Calculated properties

r²SCAN predicts that Rb2CuF4 [Cmce] has a Cu local moment of 0.76 Bohr magnetons.
r2SCAN+U shifted to the HSE06 gap gives Sr3NiNb2O9 [P-3m1] a refractive index at 589 nm (E ⊥ c) of 2.16 and a refractive index nc at 589 nm of 2.14.
r²SCAN predicts that Co3Ni [P63/mmc] has a real relative permittivity (n² − k²) at 633 nm of -13 and an imaginary part of the dielectric constant at a wavelength of 633 nm of 38.
r2SCAN shifted to the HSE06 gap predicts that BaPdO3 [P63cm] has a n∞ of 2.31, an ion-clamped dielectric constant of 5.33, a RI at 589 nm of 2.42, a long-wavelength refractive-index anisotropy of 0.310, a birefringence at 589 nm of 0.353 and an Abbe number of 15.